Calculated properties

With hybrid DFT (HSE06), we obtain for Ga4AlAsSb4 (space group Cm) a shortest interatomic distance d_min of 2.480 Å.
Calculations on the (10-11) surface plane of magnesium lanthanum antimonide (Mg8LaSb6) (space group R-3, no. 148) (13.3-Å-thick slab) with PET-OMat-S (machine-learned potential) yield an E_surf of 0.52 J/m^2.